DFT results

otherwise adsorbate-free Si(001)(2×1), band of the bend of SiH bonded to two Si and Sn (the lower in wavenumber of 2 such; one mode per cell) at the reacting site before the step H* + H* → H2(g) (at the two atoms of one dimer (Si-H and Sn-H)), lateral cell size 2.4 nm² | r2SCAN+rVV10 (remark: not checked against measurements) | per-cell infrared absorption intensity for light polarized normal to the surface: 0.1 km/mol
SiO₂(101) (α-cristobalite, 4.9 single silanols/nm²), band of the symmetric Si-C stretch of CH3 bonded to Si (mixed with the symmetric Si-O stretch of O bonded to two Si; one mode per cell) at the reacting site before the step O-SiMe3* + Si2Cl6 → O-Si(SiCl3)Cl2* + SiMe3Cl (earlier: SiMe3(NMe2) binds at O-H and loses NMe2 as HNMe2; SiCl3 = trichlorosilyl), lateral cell size 1.6 nm² | PBEsol (remark: not checked against measurements; less sure, as it couples to atoms that were held; rough, from few k-points) | integrated IR absorption intensity per cell, summed over both in-plane polarisations: 8.2 km/mol
β-Si₃N₄(0001) covered with NH₂ (6.0 nm⁻²) and NH (6.0 nm⁻²), band of the antisymmetric C-H stretch of CH2 bonded to C and N (mixed with the C-H stretch of CH3 bonded to N; one mode per cell) at the reacting site before the step N-Hf(NH2)(NEtMe)2* + NH3 → N-Hf(NH2)2(NEtMe)* + HNEtMe (earlier: Hf(NEtMe)4 binds at N-H and loses NEtMe as HNEtMe, then NH3 replaces the grafted group's NEtMe with NH2, releasing HNEtMe), lateral cell size 1.5 nm² | PBEsol (remark: not checked against measurements; rough, from few k-points) | integrated IR absorption intensity per cell, summed over both in-plane polarisations: 24 km/mol
bare Mo(110), band of the symmetric stretch of H bonded to Mo and Si (mixed with the antisymmetric stretch of H bonded to Mo and Si; 2 modes per cell) at the reacting site after the step SiH2Cl2 → SiH2Cl* + Cl*, 1.1 nm² cell | PBEsol (remark: not checked against measurements; the product may have lower forms) | per-cell infrared absorption intensity for light polarized normal to the surface: 23 km/mol
Ge(100)-p(2×2) (clean, buckled dimers), band of the C-H stretch of CH3 bonded to N (the 2nd highest in wavenumber of 3 such; 2 modes per cell) at the reacting site after the step Hf(NMe2)4 → Hf(NMe2)3* + NMe2*, lateral cell size 1.3 nm² | PBEsol (remark: not checked against measurements; another conformer than in r2SCAN+rVV10; the product may have lower forms; rough, from few k-points) | integrated IR absorption intensity per cell, summed over both in-plane polarisations: 1100 km/mol
a-InGaZnO₄, bare surface, band of the antisymmetric C-H stretch of CH3 bonded to Ga (2 modes per cell) at the reacting site after the step AlMe2* → AlMe* + Me* (earlier: AlMe3 monomer dissociates at its bond to Me), lateral cell size 1.2 nm² | PBEsol (remark: not checked against measurements; one small patch, and a learned potential made the glass; the product may have lower forms; rough, from few k-points) | integrated IR absorption intensity per cell, summed over both in-plane polarisations: 0.7 km/mol
Ru(0001) (clean), band of the C-C stretch of CH bonded to two C and Ru (mixed with the skeletal bend at Ru bonded to two C and 9 Ru; the 2nd highest in wavenumber of 3 such; one mode per cell) at the reacting site before the step C5H5* → C5H4* + H* (earlier: Cp is adsorbed alone), lateral cell size 1.0 nm² | r2SCAN+rVV10 (remark: not checked against measurements) | per-cell infrared absorption intensity for light polarized normal to the surface: 1.6 km/mol
bare Ir(111), band of the rock of CH3 bonded to Pt (6 modes per cell) at the reacting site after the step Pt(MeCp)Me3 → C9H15Pt* + H* (Pt(MeCp)Me3 dissociates at a C-H bond of the ring's methyl), 1.0 nm² cell | r2SCAN+rVV10 (remark: not checked against measurements; the product may have lower forms) | per-cell infrared absorption intensity for light polarized normal to the surface: 14 km/mol
amorphous HfO₂ surface with 6.7 OH groups per nm², band of the O-H stretch of hydrogen-bonded OH bonded to two Hf (the lower in wavenumber of 2 such; one mode per cell) at the reacting site after the step O-H* + MoO2Cl2 → O-MoO2Cl* + HCl, lateral cell size 1.2 nm² | rev-vdW-DF2 (remark: not checked against measurements; one small patch, and a learned potential made the glass; the product may have lower forms) | per-cell infrared absorption intensity for light polarized normal to the surface: 81 km/mol
α-Al₂O₃(0001) (hydroxylated, bridging OH: 15.3 nm⁻²), band of the O-H stretch of hydrogen-bonded OH bonded to two Al (the higher in wavenumber of 2 such; 2 modes per cell) at the reacting site after the step O-H* + MoOCl4 → O-MoOCl3* + HCl, lateral cell size 1.4 nm² | r2SCAN+rVV10 (remark: not checked against measurements; the product may have lower forms) | per-cell infrared absorption intensity for light polarized normal to the surface: 100 km/mol